At the DD-r²SCAN level, Ru at the Ga position in hexagonal GaN (total spin moment of 3 μB in the 0 charge state and 4 μB in the -1 charge state, with a metastable structure in the 0 charge state) (remark: a lower electronic state was found; the spin is unsure; such values missed their lab check) shows a relaxation energy in charge state 0, from the equilibrium geometry of charge state -1 of 0.75 eV, a HR factor, q = 0, starting at the q = -1 geometry of 25, an effective phonon frequency ħΩ for charge state 0 in the 0/-1 configuration coordinate diagram of 26 meV, a relaxation energy in charge state -1, from the equilibrium geometry of charge state 0 of 0.80 eV, a HR factor, q = -1, starting at the q = 0 geometry of 25 and an effective phonon frequency ħΩ for charge state -1 in the 0/-1 configuration coordinate diagram of 27 meV.
According to HISS, W at the In position in monoclinic ZnGaInO₄ (P2/m) (cations ordered, In site, first shell of 6 O with mean distance 2.19 Å, m_tot = 1 μB at q = +2 and 2 μB at q = +1) (remark: such values missed their lab check) has a relaxation energy in charge state +2, from the equilibrium geometry of charge state +1 of 1.05 eV, a HR factor, q = +2, starting at the q = +1 geometry of 22, an effective phonon frequency ħΩ for charge state +2 in the +2/+1 configuration coordinate diagram of 44 meV, a relaxation energy in charge state +1, from the equilibrium geometry of charge state +2 of 1.10 eV, a HR factor, q = +1, starting at the q = +2 geometry of 23 and an effective phonon frequency ħΩ for charge state +1 in the +2/+1 configuration coordinate diagram of 43 meV.
According to HISS, Ta in an interstitial position in 4H-SiC (spin state with total moment 1 μB for defect charge 0 and 0 μB for defect charge -1) (remark: such values missed their lab check) has a relaxation energy in charge state 0, from the equilibrium geometry of charge state -1 of 0.46 eV, a HR factor, q = 0, starting at the q = -1 geometry of 8.7, an effective phonon frequency ħΩ for charge state 0 in the 0/-1 configuration coordinate diagram of 47 meV, a relaxation energy in charge state -1, from the equilibrium geometry of charge state 0 of 0.42 eV, a HR factor, q = -1, starting at the q = 0 geometry of 7.4 and an effective phonon frequency ħΩ for charge state -1 in the 0/-1 configuration coordinate diagram of 49 meV.
At the DD-r²SCAN level, a vacancy of O in α-quartz SiO2 (P3221) (net spin 1 μB at charge +1 and 0 μB at charge 0, in a metastable form at charge +1) (remark: one charge is never the lowest (negative U); such values missed their lab check) shows a relaxation energy in charge state +1, from the equilibrium geometry of charge state 0 of 2.03 eV, a HR factor, q = +1, starting at the q = 0 geometry of 48, an effective phonon frequency ħΩ for charge state +1 in the +1/0 configuration coordinate diagram of 37 meV, a relaxation energy in charge state 0, from the equilibrium geometry of charge state +1 of 2.49 eV, a HR factor, q = 0, starting at the q = +1 geometry of 42 and an effective phonon frequency ħΩ for charge state 0 in the +1/0 configuration coordinate diagram of 55 meV.